DFT (r2SCAN) run on Remeika phase La₃Ru₄Sn₁₃ finished: Sn 5s electron count per atom (filled states) = 1.4, normalized first moment of the occupied Sn 5s projected density of states about EF = -7.20 eV, Sn 5p electron count per atom (filled states) = 2.4, normalized first moment of the occupied Sn 5p projected density of states about EF = -2.88 eV
DFT (r2SCAN) run on hexagonal CoIn intermetallic in P6/mmm finished: ρ × λ (worst axis) = 21.5 ×10⁻¹⁶ Ω m², current spin polarization = 48 %
DFT (r2SCAN) run on BaPt2In3 in C2/m finished: average volume per atom = 24.0 Å3/atom
DFT (r2SCAN) run on tetragonal PdZn₃ intermetallic in I4/mmm finished: Fermi-level DOS projected onto Pd 4d orbitals (per eV per Pd atom) = 0.16, Fermi-level DOS projected onto Zn 3d orbitals (per eV per Zn atom) = 0.006
r2SCAN+rVV10 run on Rb3Sn4Br12 in Im-3 finished: absorptive part of the interband relative permittivity at 3 eV = 4.8, absorptive part of the interband relative permittivity at 5 eV = 3.7
DFT (r2SCAN) run on orthorhombic VFe₃Al₂ intermetallic in Cmmm finished: distance between the nearest vanadium and iron atoms = 2.45 Å, distance between the nearest iron and aluminum atoms = 2.48 Å
DFT (r2SCAN) run on La3Ir7Ga2 in R-3m finished: abs. cross section per particle volume (small sphere in water, 400–700 nm) = 14 μm²/μm³, abs. cross section per particle volume (small sphere in water, 700–1350 nm) = 3.2 μm²/μm³
DFT (r2SCAN) run on orthorhombic Sc₅TiIn₆ intermetallic in Immm finished: Fermi-level DOS projected onto Sc 3d orbitals (per eV per Sc atom) = 0.76, Fermi-level DOS projected onto Ti 3d orbitals (per eV per Ti atom) = 0.50, Fermi-level DOS projected onto In 5s orbitals (per eV per In atom) = 0.023, Fermi-level DOS projected onto In 5p orbitals (per eV per In atom) = 0.16
r2SCAN+rVV10 run on hexagonal SnAsSe₃ in P6₃mc finished: width of the energy range where the principal components of Re ε differ in sign = 0.00 eV, mean imaginary dielectric constant ε₂ due to interband transitions at wavelengths of 800 to 2500 nm = 11
DFT (r2SCAN) run on orthorhombic K₃Gd(BO₃)₂ in Pnnm finished: average volume per atom = 15.0 Å3/atom
DFT (r2SCAN) run on cubic barium tantalum niobium oxide Ba₂TaNbO₆ in Fm-3m finished: EFG tensor eigenvalue Vzz for Ba = 0.07 ×10²¹ V/m², (Vxx − Vyy)/Vzz at the Ba site = 0.00, magnitude of the Ba quadrupole coupling constant = 0.422 MHz, Ba NQR frequency ν_NQR (highest line) = 0.211 MHz, EFG tensor eigenvalue Vzz for Nb = -0.17 ×10²¹ V/m², (Vxx − Vyy)/Vzz at the Nb site = 0.00
r2SCAN+rVV10 shifted to the HSE06 gap run on monoclinic C₃H₃BrN₂ in P2₁/c finished: refractive index nearly perpendicular to (100) at a wavelength of 589 nm = 1.60, b-axis refractive index at 589 nm = 1.84, n(589 nm) at 7° from c = 1.87
r2SCAN+U run on triclinic MnFe₂Ti₃(PO₄)₆ in P1 finished: elastic stiffness C44 = 53.7 GPa, elastic stiffness C55 = 48.0 GPa, elastic stiffness C66 = 50.5 GPa, elastic stiffness C14 = 4.1 GPa, elastic stiffness C15 = -1.1 GPa, elastic stiffness C16 = -2.3 GPa
r2SCAN+rVV10 run on monoclinic potassium actinium bismuth telluride K₂AcBiTe₄ in P2/m finished: m*h,b = 0.62 mₑ, hole effective mass mh* at 8° from the (100) normal = 1.1 mₑ, hole mass 8° off the c-axis = 3.1 mₑ
r2SCAN+U+rVV10 run on monoclinic cesium silver molybdenum bromide CsAgMoBr₆ in C2 finished: electron effective mass along b = 2.5 mₑ
r2SCAN+rVV10 run on trigonal RhPBr₂ in P3m1 finished: energy offset between the first and second valence bands = 0.00 eV